Calculated properties

At the r²SCAN+rVV10 level, the etch step (*O)SiF3 + CF3(g) → *O• + SiF3(CF3)(g) (CF3• breaking the last Si-O back bond, from the Si side; once the site has reacted with 2 HF) on amorphous SiO2 (4.1 F nm⁻²) (Si site with initial d(Si–F) = 1.56, 1.57, 1.57 Å and d(Si–O) = 1.60 Å, 1.45 nm² supercell) (remark: this method missed its lab check on barriers; a lower path may exist; one patch of a glass that a learned potential made; one site of one small amorphous model; other bonds change too; semilocal DFT tends to lower or remove radicals' barriers; the surface is metastable, as it has a lower form) shows a backward barrier from the adsorbed product state of 0.42 eV and an overall activation barrier including product desorption (maximum energy increase from any state to a subsequent one) of 3.26 eV. According to HSE06-D3(BJ)//r²SCAN+rVV10, the reaction O-Ti(OMe)3* + H2O → O-Ti(OH)(OMe)2* + MeOH (co-reactant's ligand exchange; following O-H* + Ti(OMe)4 → O-Ti(OMe)3* + MeOH; the grafted Ti is bonded to one O and one OH of the surface) on hydroxylated anatase TiO2(001) with 4.7 terminal OH/nm² (1.28 nm² surface cell) (remark: r2SCAN+rVV10 missed its lab check on barriers; a higher saddle may lie on the way; the barrier may be largely the molecule's release from another site; the saddle covers only a later part of the step; the saddle covers only part of the step) has a backward barrier from the adsorbed products of 0.02 eV. At the RPBE//r²SCAN+rVV10 level, the etch step (*Si)2(*SiH)Si• + IF5(g) → (*Si)2(*SiH)SiF + IF4(g) (the dangling bond taking F from IF5) on Si(100)-(2×1), with one H on each dimer atom (1.18 nm² cell) (remark: r2SCAN+rVV10 missed its lab check on barriers; other bonds change too; semilocal DFT tends to lower or remove radicals' barriers) shows a backward barrier from the surface-bound products of 2.71 eV and an overall Ea (max. rise from any state to a later one, incl. desorption) of 0.69 eV. According to r²SCAN+rVV10, the reaction Ta-N-H* + Si2Cl6 → Ta-N-Si(SiCl3)Cl2* + HCl (next cycle's ligand exchange; following N-H* + TaCl5 → N-TaCl4* + HCl and then N-TaCl4* + NH3 → N-TaCl3(NH2)* + HCl and then N-TaCl3(NH2)* + NH3 → N-TaCl2(NH2)2* + HCl and then N-TaCl2(NH2)2* + NH3 → N-TaCl(NH2)3* + HCl and then N-TaCl(NH2)3* + NH3 → N-Ta(NH2)4* + HCl; the grafted Ta is bonded to one NH of the surface; SiCl3 = trichlorosilyl) on NH2/NH-terminated β-Si3N4(0001) (6.0 and 6.0 nm⁻², respectively) (1.50 nm² supercell) (remark: this method missed its lab check on barriers; a higher saddle may lie on the way; other bonds change too) has a backward activation energy from the adsorbed product complex of 1.05 eV and an overall Ea (max. rise from any state to a later state, incl. desorption) of 1.15 eV. According to RPBE, DB_As (back bonds to two Ga and one In) near the interface of Al2O3 with (110)-oriented In0.5Ga0.5As (1.0 Å into the In0.5Ga0.5As from interface 1, the upper (110) face of In0.5Ga0.5As against Al2O3, total charge 0, reaction: among the atoms of As• + HF, a step that breaks As-H and forms As-H) (remark: one path at one site in one model; a more direct path may be much lower; not checked against measurements) has a barrier height for the reverse reaction of 2.03 eV.